First-principles data

HISS predicts that W replacing Hf in ferroelectric orthorhombic HfO2 (μ_tot(q = -1) = 3 μB, μ_tot(q = -2) = 2 μB) (remark: one charge is never the lowest (negative U); such values missed their lab check) has a relaxation energy in charge state -1, from the equilibrium geometry of charge state -2 of 1.49 eV, a Huang–Rhys S of the final charge state -1 after a vertical transition at the geometry of charge state -2 of 55, an effective harmonic phonon energy of the q = -1 potential energy curve in the -1/-2 configuration coordinate diagram of 23 meV, an effective harmonic phonon energy of the q = -2 potential energy curve in the -1/-2 configuration coordinate diagram of 25 meV and a free-to-bound emission linewidth at 0 K (hole capture in charge state -2) of 0.52 eV. DFT (r2SCAN) gives Ni replacing Al in α-Al2O3 (μ_tot(q = +1) = 0 μB, μ_tot(q = 0) = 1 μB) (remark: such values missed their lab check) a relaxation energy in charge state +1, from the equilibrium geometry of charge state 0 of 0.98 eV, a Huang–Rhys S of the final charge state +1 after a vertical transition at the geometry of charge state 0 of 13, an effective harmonic phonon energy of the q = +1 potential energy curve in the +1/0 configuration coordinate diagram of 66 meV, a relaxation energy in charge state 0, from the equilibrium geometry of charge state +1 of 1.10 eV, a Huang–Rhys S of the final charge state 0 after a vertical transition at the geometry of charge state +1 of 14 and an effective harmonic phonon energy of the q = 0 potential energy curve in the +1/0 configuration coordinate diagram of 69 meV.